DFT results

Calculations on NiO$_6$Pt$_2$Zn (Cmmm, no. 65) with r2SCAN+U yield a r2SCAN+U phonon thermal conductivity in the a direction at room temperature from Boltzmann transport theory of 24.03 W m⁻¹ K⁻¹, a r2SCAN+U phonon thermal conductivity in the b direction at room temperature from the Boltzmann transport equation of 18.79 W m⁻¹ K⁻¹, a lattice thermal conductivity along the c axis at room temperature (BTE, r2SCAN+U) of 35.40 W m⁻¹ K⁻¹, a largest principal value of the r2SCAN+U BTE lattice thermal conductivity tensor at room temperature of 35.40 W m⁻¹ K⁻¹, a thermal-conductivity-weighted median phonon mean free path Λ$_{50}$ at room temperature (Boltzmann transport, r2SCAN with Hubbard U) of 116.9 nm and an average lattice thermal conductivity of the isotopically pure crystal at room temperature (BTE, r2SCAN+U) of 26.58 W m⁻¹ K⁻¹. With r2SCAN+U, we obtain for La7Mo7O30 (R-3) (remark: without scattering by spins) a r2SCAN+U phonon thermal conductivity in the a direction at room temperature from Boltzmann transport theory of 1.98 W m⁻¹ K⁻¹, a r2SCAN+U phonon thermal conductivity in the b direction at room temperature from the Boltzmann transport equation of 1.98 W m⁻¹ K⁻¹, a lattice thermal conductivity along the c axis at room temperature (BTE, r2SCAN+U) of 2.30 W m⁻¹ K⁻¹, a largest principal value of the r2SCAN+U BTE lattice thermal conductivity tensor at room temperature of 2.30 W m⁻¹ K⁻¹ and an average lattice thermal conductivity of the isotopically pure crystal at room temperature (BTE, r2SCAN+U) of 2.09 W m⁻¹ K⁻¹. Calculations on Ag$_3$AuCu$_8$O$_6$ (P$\bar{1}$, no. 2) with r2SCAN+U yield a r2SCAN+U phonon thermal conductivity in the a direction at room temperature from Boltzmann transport theory of 1.76 W m⁻¹ K⁻¹, a r2SCAN+U phonon thermal conductivity in the b direction at room temperature from the Boltzmann transport equation of 1.62 W m⁻¹ K⁻¹, a lattice thermal conductivity along the c axis at room temperature (BTE, r2SCAN+U) of 1.66 W m⁻¹ K⁻¹, a largest principal value of the r2SCAN+U BTE lattice thermal conductivity tensor at room temperature of 1.96 W m⁻¹ K⁻¹, a thermal-conductivity-weighted median phonon mean free path Λ$_{50}$ at room temperature (Boltzmann transport, r2SCAN with Hubbard U) of 4.3 nm and an average lattice thermal conductivity of the isotopically pure crystal at room temperature (BTE, r2SCAN+U) of 1.63 W m⁻¹ K⁻¹. With r2SCAN+U, we obtain for Ca5Co2Sc2O12 (C2) (remark: without scattering by spins) a r2SCAN+U phonon thermal conductivity in the a direction at room temperature from Boltzmann transport theory of 6.11 W m⁻¹ K⁻¹, a r2SCAN+U phonon thermal conductivity in the b direction at room temperature from the Boltzmann transport equation of 3.62 W m⁻¹ K⁻¹, a lattice thermal conductivity along the c axis at room temperature (BTE, r2SCAN+U) of 5.66 W m⁻¹ K⁻¹, a largest principal value of the r2SCAN+U BTE lattice thermal conductivity tensor at room temperature of 8.18 W m⁻¹ K⁻¹ and an average lattice thermal conductivity of the isotopically pure crystal at room temperature (BTE, r2SCAN+U) of 5.27 W m⁻¹ K⁻¹.